DFT results

DFT-r2SCAN predicts that HfTi2N [Cmmm] has a dω/dP of the highest-frequency phonon of 4.5 cm-1/GPa, a Grueneisen coefficient of the highest-lying vibrational mode of 1.09, a minimum mode Grüneisen parameter for frequencies at or above 50 cm-1 of 0.65 and an incompressibility of 157 GPa. DFT-r2SCAN predicts that tetragonal AgZn₂GaSe₄ [I-42m, No. 121] (remark: signs depend on the cell's orientation) has a piezoelectric stress coefficient e14 of -0.06 C/m2 and a piezoelectric stress coefficient e36 of 0.02 C/m2.